Simulation summary

Q: What does r2SCAN meta-GGA give for Al1 Ga1 Sb2 (Pca2₁, No. 29)?
A: The ΔEf is -0.12 eV per atom.

Q: What does SevenNet-l3i5 (machine-learned potential) give for Zr3CoSi2 (Pnma)?
A: The ΔEf is -0.83 eV per atom.

Q: What does DFT (PBEsol) give for Ir1 Si1 Ti1 (P-62m, No. 189)?
A: The ΔEf is -1.00 eV per atom.

Q: What does PET-OMAD-S (machine-learned potential) give for Hf2 Sc1 Zr4 (R-3m, No. 166)?
A: The ΔEf is 0.00 eV per atom.

Task: estimate the MACE-MPA-0 (machine-learned potential) result for Au1 Hg4 In2 Li1 S8 (Pm, No. 6).
Answer: ΔEf -0.38 eV per atom

Task: estimate the DFT (PBEsol) result for a sheet of Nb3 Te8 W1.
Answer: ΔEf -0.32 eV per atom

Q: What does r2SCAN meta-GGA give for Ir2 Mg1 Zn6 (R-3m, No. 166)?
A: The ΔEf is -0.21 eV per atom.

Task: estimate the DFT-LDA result for Cu2 Hf1 (P6/mmm, No. 191) (remark: doubtful: it includes the strain energy of another functional's geometry).
Answer: ΔEf -0.15 eV per atom

Q: What does WC give for Bi1 La1 O3 (R3c, No. 161) (remark: doubtful: it includes the strain energy of another functional's geometry)?
A: The ΔEf is -2.30 eV per atom.

Q: What does r2SCAN+D4 give for As4 Ga3 In3 P2 (Pm, No. 6)?
A: The ΔEf is -0.39 eV per atom.

Task: estimate the MACE-MPA-0 (machine-learned potential) result for Cd2 Mg2 Se3 Te1 (C2, No. 5).
Answer: ΔEf -0.87 eV per atom

Task: estimate the DFT (PBEsol) result for Ga1 Ir1 La1 Y1 (Amm2, No. 38).
Answer: ΔEf -0.65 eV per atom

Q: What does DFT (PBEsol) give for C1 Ge2 Si1 Sn1 (Cm, No. 8)?
A: The ΔEf is 0.47 eV per atom.

Q: What does PET-OMat-S (machine-learned potential) give for N2 Si1 Sn1 (Ima2, No. 46)?
A: The ΔEf is -0.50 eV per atom.

Task: estimate the BEEF-vdW result for La2 Y3 (R-3m, No. 166).
Answer: ΔEf 0.02 eV per atom

Task: estimate the mBEEF result for Mo2 Nb4 W3 (P-3m1, No. 164) (remark: doubtful: it includes the strain energy of another functional's geometry).
Answer: ΔEf -0.10 eV per atom

Q: What does r2SCAN meta-GGA give for TaAu5 (P-62m)?
A: The ΔEf is -0.03 eV per atom.

Q: What does DFT-LDA give for Ca1 Co1 Ir1 Si2 (I-4m2, No. 119) (remark: doubtful: it includes the strain energy of another functional's geometry)?
A: The ΔEf is -0.85 eV per atom.

Q: What does PET-OMAD-S+D3(BJ) (machine-learned potential) give for Bi1 S1 Sb1 Te2 (Cm, No. 8)?
A: The ΔEf is -0.23 eV per atom.

Task: estimate the r2SCAN meta-GGA result for a sheet of Br6 Mn1 V2 (C2/m, No. 12) (1 layer) (remark: not the ground state; doubtful: it includes the strain energy of another functional's geometry).
Answer: ΔEf -1.39 eV per atom

Q: What does DFT-LDA give for Ge5 S2 Se4 Sn3 Te2 (I4mm, No. 107) (remark: doubtful: it includes the strain energy of another functional's geometry)?
A: The ΔEf is -0.27 eV per atom.

Task: estimate the DFT (PBEsol) result for Al6 Sc1 Zr1 (Fm-3m, No. 225).
Answer: ΔEf -0.49 eV per atom

Q: What does r2SCAN+D3(BJ)-ATM give for RbSbO2 (C2/c)?
A: The ΔEf is -1.66 eV per atom.

Task: estimate the DFT (PBEsol) result for Al1 In1 Se2 (C2/m, No. 12).
Answer: ΔEf -0.60 eV per atom